First-principles data

(1 0 0)-oriented K2NaNbO4 surface (space group I-4), 8.6 Å thin film | HSE06 (remark: doubtful: it includes the strain energy of another functional's geometry) | E_surf 0.4 J m⁻²
(1 0 1)-oriented Ti5PdSb2 surface (space group I4/mcm), 11.5 Å thin film | r2SCAN+SOC (remark: doubtful: it includes the strain energy of another functional's geometry) | E_surf 1.6 J m⁻²
(1 1 0)-oriented TiVMoPt surface (space group F-43m), 6.5 Å thin film | GGA-PBEsol | E_surf 2.5 J m⁻²
Mn2As2O7 (space group C2/m), (110) surface, 5.2 Å film | HSE06 (remark: not the ground state) | E_surf 0.5 J m⁻²
(1 0 0)-oriented Y5CS5 surface (space group C2/m), 5.7 Å thin film | r²SCAN | E_surf 1.5 J m⁻²
(0001)-oriented SrAg2S2 surface (space group P-3m1), 6.9 Å thin film | LDA (remark: doubtful: it includes the strain energy of another functional's geometry) | E_surf 0.5 J m⁻²
ZrNi5B2 (space group Immm), (100) surface, 8.4 Å film | GGA-PBEsol | E_surf 2.7 J m⁻²
TaIrCo (space group P63/mmc), (10-10) surface, 3.7 Å film | PET-OMat-S (machine-learned potential) | E_surf 2.4 J m⁻²